Simulation summary

With r2SCAN-L, we obtain for NiCu12Ga3 [P6_3/mmc, No. 194] an energy of formation of -0.05 eV/atom.

With r2SCAN meta-GGA, we obtain for Li2Zr3Ta2C4N2 [P-3m1, No. 164] an energy of formation of -0.91 eV/atom.

With r2SCAN meta-GGA, we obtain for Fe9Al2B9 [Cmcm, No. 63] an energy of formation of -0.29 eV/atom.

Calculations on Mg2TlSn2As5 [P-4] with r2SCAN+rVV10 yield an energy of formation of -0.29 eV/atom.

With r2SCAN meta-GGA, we obtain for Ti3Cu4Sn4 [P-43m, No. 215] an energy of formation of -0.16 eV/atom.

With r2SCAN meta-GGA, we obtain for Y2HfGeN2 [P63/mmc] an energy of formation of -1.47 eV/atom.

With r2SCAN+rVV10, we obtain for double perovskite Pb2MgTeO6 [R-3, No. 148] an energy of formation of -1.71 eV/atom.

Calculations on Ge3Te4 [R-3m, No. 166] with r2SCAN+rVV10 yield an energy of formation of -0.03 eV/atom.

Calculations on Mn2Al3 [P4_132, No. 213] with r2SCAN meta-GGA yield an energy of formation of -0.20 eV/atom. In the lab, Mn2Al3 (phase not stated) shows a formation enthalpy of -0.133 eV/atom (298 K).

Calculations on AlV2O2(BO3) [Pbam] with r2SCAN+U yield an energy of formation of -2.67 eV/atom.

Calculations on ScMg3 [I-43m] with r2SCAN meta-GGA yield an energy of formation of 0.01 eV/atom.

With r2SCAN meta-GGA, we obtain for zinc difluoride [I-42d, No. 122] an energy of formation of -2.39 eV/atom. In experiments on ZnF2 (P42/mnm), the formation enthalpy is -764.4 kJ/mol (298 K, fluorine bomb calorimetry).

Calculations on Pt3B [P6_322, No. 182] with r2SCAN meta-GGA yield an energy of formation of -0.19 eV/atom.

With r2SCAN+rVV10, we obtain for BiAlS3 [Pm, No. 6] an energy of formation of -0.83 eV/atom.

With r2SCAN+rVV10, we obtain for Ba4SnAs4 [P4_2/nmc, No. 137] an energy of formation of -1.19 eV/atom.

With r2SCAN+rVV10, we obtain for PtSnI6 [R-3, No. 148] an energy of formation of -0.24 eV/atom.

Calculations on Cs5K24 [I-43m, No. 217] with r2SCAN meta-GGA yield an energy of formation of 0.01 eV/atom.

With r2SCAN meta-GGA, we obtain for Ta4Co3Au2 [I4/mcm, No. 140] an energy of formation of -0.06 eV/atom.

With r2SCAN meta-GGA, we obtain for Pd3As2P4 [Pbca, No. 61] an energy of formation of -0.36 eV/atom.

With r2SCAN meta-GGA, we obtain for MnPdGe [P-62m, No. 189] an energy of formation of -0.39 eV/atom.

Calculations on CaTi4SiN3 [Pmma, No. 51] with r2SCAN meta-GGA yield an energy of formation of -1.28 eV/atom.

Calculations on OsPTe [P21/c] with r2SCAN meta-GGA yield an energy of formation of -0.43 eV/atom.

With r2SCAN+rVV10, we obtain for Nb4W9Se26 [P-62c, No. 190] an energy of formation of -0.71 eV/atom.

With r2SCAN meta-GGA, we obtain for LaPtIn [P-62m, No. 189] an energy of formation of -1.10 eV/atom.